First-principles data

Crystal, System, Method, Remark, "Overall barrier height including desorption, max(E_j − E_i) over all states i and later states j [eV]"
α-cristobalite SiO2(101) slab with 4.9 single Si–OH groups per square nanometer of surface, "reaction O-SiH2(NHtBu)* + O → O-SiH(NHtBu)* + OH (hydrogen abstraction by a radical; following O-H* + SiH2(NHtBu)2 → O-SiH2(NHtBu)* + tBuNH2; the grafted Si is bonded to one O of the surface), slab area 1.63 nm² per cell", HSE06-D3(BJ)//r²SCAN+rVV10, not checked against measurements; no saddle was found, 0.16